Computed values

Compound & Method & Remark & Result \\
\hline
Σ3 (441)/(225)[1-10] ATGB in CsCl-type RuAl & RPBE & not checked against measurements & grain boundary energy 1.396 J/m² \\
asymmetric 35.4° grain boundary (1 -4 1)/(-11 -4 5) (Σ27) in CsCl-type IrAl & RPBE & not checked against measurements & grain boundary energy 1.38 J/m² \\
Σ35 (513)[11-2] symmetric tilt grain boundary in rock-salt TaC & r2SCAN & not checked against measurements & grain boundary energy 2.34 J/m²; excess volume per area 0.24 Å \\
asymmetric 96° grain boundary (1 -13 4)/(-1 5 5) in C49 ZrSi2 & RPBE & not checked against measurements & grain boundary energy 0.9 J/m² \\
Σ61 (954)[-111] symmetric tilt grain boundary in fcc Al & PBEsol & the same calculation in r2SCAN missed its lab check & grain boundary energy 0.530 J/m² \\
the Σ85 (11 7 0)[001] symmetric tilt grain boundary in bcc W & r2SCAN & this method missed its lab check & grain boundary energy 2.711 J/m²; excess volume per area 0.27 Å \\
non-symmetric 42° grain boundary on (5 -1 2)_1/(2 -1 -1)_2 in RhSi of the MnP type & r2SCAN & not checked against measurements; a lower structure may exist & grain boundary energy 1.16 J/m² \\
Σ9 (221)[1-10] symmetric tilt grain boundary in CsCl-type RhAl & PBEsol & not checked against measurements & grain boundary energy 1.506 J/m² \\
Σ17(530)[001] STGB in diamond-cubic Si & PBEsol & not checked against measurements & grain boundary energy 0.538 J/m² \\
asymmetric 40.5° grain boundary (5 -14 3)/(-5 -13 6) (Σ23) in fcc Ir & RPBE & not checked against measurements & grain boundary energy 1.82 J/m² \\
the asymmetric 40.5° grain boundary (5 -14 3)/(-5 -13 6) (Σ23) in fcc Rh & PBEsol & not checked against measurements & grain boundary energy 1.87 J/m² \\
twin boundary with (411) boundary plane in WSi2 (C11b structure) & RPBE & not checked against measurements & grain boundary energy 1.804 J/m² \\
asymmetric 61.9° grain boundary (1 -5 5)/(-7 -1 1) (Σ17) in fluorite CoSi2 & RPBE & not checked against measurements; may depend on the cell's size & grain boundary energy 0.89 J/m² \\
Σ9 (221)[1-10] symmetric tilt grain boundary in bcc Ta & r2SCAN & this method missed its lab check & grain boundary energy 1.327 J/m²; excess volume per area 0.14 Å \\
the Σ19 (32-50) twin boundary in WC-type MoP & PBEsol & not checked against measurements & grain boundary energy 1.162 J/m² \\
asymmetric 54.0° grain boundary (-2 -11 8)/(-4 -1 2) (Σ63) in CsCl-type NiAl & RPBE & not checked against measurements; may depend on the cell's size & grain boundary energy 0.97 J/m² \\